1. Sr3Nb4O12 (Im-3), Hf substituting for Nb, 1 in 8: HSE06 D(E) averaged from about 0.4 eV below to about 0.4 eV above E$_F$ 0.140 states/eV per atom
2. θ-Al$_2$O$_3$, substitutional erbium impurity at the aluminum site (4-fold site), 1 in 24: MS1 (remark: doubtful: it includes the strain energy of another functional's geometry) substitution energy 0.8 eV
3. Cs$_2$CO$_3$ (P2$_1$/c), substitutional nitrogen impurity at the oxygen site (site 1 of 3), 1 in 12: PBEsol unit-cell parameter a 6.121 Å, cell length b 10.25 Å, unit-cell parameter c 8.055 Å, mean dopant–nearest-neighbour distance 1.320 Å, ΔV/V (per-atom volumes) 0.046 %
4. CdHg4SeSTe3 (Pm): PBE0 (remark: doubtful: it includes the strain energy of another functional's geometry) alloy formation enthalpy from the R3m parent compounds CdHg$_4$Se$_2$Te$_3$ and CdHg$_4$S$_2$Te$_3$ 0.069 meV per atom
5. Ni$_6$In$_2$SnSb(11$\bar{2}$0) surface (P$\bar{6}$m2), 4.1 Å film: PBEsol D(E) averaged from about 0.2 eV below to about 0.2 eV above E$_F$ 0.853 states/eV per atom
6. Sr$_4$Ag (I4/m): r2SCAN-L D(E) averaged from about 0.2 eV below to about 0.2 eV above E$_F$ 1.238 states/eV per atom
7. La$_3$YO$_6$ (P$\bar{6}$m2), neutral vacant lanthanum site (site 2 of 3), 30-atom cell: RS-DDH calculated maximum bandgap in the neighbourhood of the Fermi energy 3.289 eV, total magnetic moment per cell 1 μB, highest spin moment of any atom 0.260 μB
8. AuAlS$_2$(001) surface (C2/c), 5.8 Å film: mTASK calculated E$_{gap}$ 3.7 eV
9. Mo$_3$VS$_6$Se$_2$ (P$\bar{6}$m2), substitutional antimony impurity at the sulfur site (site 2 of 3), 1 in 18: rVV10 unit-cell parameter a 3.260 Å, unit-cell parameter c 25.32 Å, avg. dopant–NN distance (3 neighbors) 2.815 Å, ΔV/V (per-atom volumes) 1.660 %
10. AgCu$_4$Sn (F$\bar{4}$3m), substitutional antimony impurity at the tin site, 1 in 4: r2SCAN unit-cell parameter a 6.988 Å, avg. dopant–NN distance (16 neighbors) 2.943 Å, ΔV/V (per-atom volumes) 0.434 %
11. RbTi$_5$Se$_8$ (C2/m), neutral vacant selenium site (site 1 of 4), 28-atom cell, from the pure elements: HSE06 (remark: doubtful: it includes the strain energy of another functional's geometry) formation energy E$_f$ 3.6 eV
12. CsBr$_2$(110) surface (I4/mmm), 6.9 Å film: MS1 valence band maximum below the vacuum level 5.8 eV